Calculated properties

[r2SCAN+U] PuScAcO₆ (space group P3̄1c): 6d orbital population per Pu atom (occupied states) = 1.5, plutonium 6d band centre (filled states only, valence band top at zero) = -3.70 eV, 5f orbital population per Pu atom (occupied states) = 4.7, plutonium 5f band centre (filled states only, valence band top at zero) = -2.05 eV, 2p orbital population per O atom (occupied states) = 4.6, oxygen 2p band centre (filled states only, valence band top at zero) = -2.59 eV
[r²SCAN] Ga₅Rh₆V (space group Cmmm): 4p orbital population per Ga atom (occupied states) = 2.1, centroid of the occupied Ga 4p PDOS (E_F = 0) = -4.69 eV
[r²SCAN] AuTi₆C₄ (space group Cmcm): 3d orbital population per Ti atom (occupied states) = 2.8, centroid of the occupied Ti 3d PDOS (E_F = 0) = -2.55 eV, 5d orbital population per Au atom (occupied states) = 9.5, centroid of the occupied Au 5d PDOS (E_F = 0) = -5.64 eV, 2p orbital population per C atom (occupied states) = 3.4, centroid of the occupied C 2p PDOS (E_F = 0) = -3.16 eV
[r²SCAN] NaGaO2 (space group Pna21): 4s orbital population per Ga atom (occupied states) = 0.5, gallium 4s band centre (filled states only, valence band top at zero) = -4.78 eV, 4p orbital population per Ga atom (occupied states) = 0.9, gallium 4p band centre (filled states only, valence band top at zero) = -2.62 eV, 2p orbital population per O atom (occupied states) = 5.1, oxygen 2p band centre (filled states only, valence band top at zero) = -1.37 eV